DFT results

1. MgCd$_2$ZnTe$_4$ (R3m, No. 160), R3m atomic arrangement with 40% mixed pairs: r²SCAN volume 33.1 Å³/atom
2. C15b MgYNi$_4$: HSE (remark: doubtful: it includes the strain energy of another functional's geometry) energy of formation -0.34 eV/atom
3. thiourea (P2$_1$2$_1$2, No. 18): HSE06+D3(BJ) mean electron mass 1.17 m_e
4. ordered Ga$_{0.2}$Al$_{0.8}$N (Imm2, No. 44): PET-OMAD-S (machine-learned potential) elastic Debye temperature 808.2 K
5. Zr$_2$GeC MAX phase (P6$_3$/mmc, No. 194), (0001) biaxial strain, ε = +1.5%: WC computed band gap 0.00 eV
6. Ba$_4$Mg$_4$AsP$_3$O$_2$ (Amm2, No. 38), (010) biaxial strain, ε = -3%: r²SCAN (remark: doubtful: two programs disagree under PBEsol) energy relative to the unstrained cell 18.32 meV/atom
7. C14 Laves phase TiCr$_2$, -3% (0001) biaxial strain, out-of-plane dimension fixed: r²SCAN (remark: doubtful) energy relative to the unstrained cell 38.95 meV/atom
8. In$_2$Pb$_7$ (P-31m, No. 162): SevenNet-0 (machine-learned potential) shear modulus (Hill average) 3.58 GPa, Young's modulus (Hill average) 10.40 GPa, elastic constant C11 42.57 GPa, elastic constant C12 32.83 GPa, elastic constant C13 30.82 GPa, elastic constant C33 42.64 GPa
9. rhombohedral Sb2Te3 (R-3m), +2.4% shear strain between [11-20] and [1-100]: PET-OMat-S+D3(BJ) (machine-learned potential) energy relative to the unstrained cell 1.236 meV/atom, shear stress 0.510 GPa
10. C$_6$Br$_6$ (P2$_1$/c, No. 14): HSE06+D3 density 3.305 g/cm³, mean distance to the nearest neighbour 1.634 Å, lattice constant a 8.621 Å, lattice constant b 4.158 Å, lattice constant c 17.31 Å, β of the conventional cell 116.8 °
11. Sc$_4$RuCo (I422, No. 97), at 4 gigapascals: r²SCAN lattice constant a 6.233 Å, lattice constant c 5.695 Å, density 5.102 g/cm³, mean distance to the nearest neighbour 2.700 Å, shortest distance from Sc to its first shell of neighbours 2.700 Å, longest distance from Sc to its first shell of neighbours 2.700 Å
12. Fe$_3$GaAl$_2$ (P4/mmm, No. 123): DFT-LDA (remark: without LO-TO splitting) top optical phonon 352 cm-1